DFT results

1. HfCl4 adsorbed on bare Cu(111), coverage 1.14 per nm², intact: rev-vdW-DF2 (remark: the same calculation in r2SCAN+rVV10 missed its lab check) electronic adsorption energy ΔE_ads, exothermic negative -0.79 eV
2. OsAl [Pm-3m], H migration by the interstitial mechanism, no tunneling, under 1 bar of H2, as if the solution stayed dilute and no compound formed: RPBE + harmonic transition-state theory on rescaled r2SCAN geometries and vibrations (remark: not checked against measurements) log₁₀ of the permeability Φ (atoms m⁻¹ s⁻¹) at 100 °C 6.1, log₁₀ of the permeability Φ (atoms m⁻¹ s⁻¹) at 400 °C 12.1, log₁₀ of the permeability Φ (atoms m⁻¹ s⁻¹) at 800 °C 14.8